Calculated properties

- SrNi4O8 (R-3m): DFT (PBEsol) (remark: without LO-TO splitting) top optical phonon 598 cm⁻¹
- CdMgGe<sub>2</sub>P<sub>3</sub>As (No. 1): HISS hole mass (harmonic mean over directions) 0.274 m_e, shear modulus (Hill average) 39.65 GPa, Young's modulus (Hill average) 101.3 GPa, highest zone-centre vibration of the computed cell 403.1 cm⁻¹, energy of mixing from Cd2Ge2P3As and Mg2Ge2P3As in the C2 structure -2.129 meV/atom, Poisson's ratio (Hill average) 0.278
- FeTa<sub>3</sub> (No. 123): DFT (r2SCAN) lattice constant a 3.161 Å, lattice constant c 6.513 Å, density 15.27 g/cm³, mean distance to the nearest neighbour 2.732 Å
- Pt<sub>2</sub>Ti<sub>2</sub>Ca (No. 139): rVV10 density of states within about 0.2 eV of the Fermi level 0.678 states/eV per atom
- Zr2InAl (P4/mmm), +1% biaxial strain in the (100) plane: DFT (r2SCAN) (remark: without LO-TO splitting) top optical phonon 298 cm⁻¹
- B<sub>5</sub>N<sub>2</sub>P<sub>2</sub>As (No. 160): hybrid DFT (HSE06) mean electron mass 0.40 electron masses
- BiSbTe<sub>2</sub>Cl<sub>2</sub> (No. 6): GLLB-SC hole mass (harmonic mean over directions) 0.957 m_e
- RhYTe (No. 216), -2.4% biaxial strain in the (111) plane, other dimensions held: DFT (r2SCAN) computed band gap 0.82 eV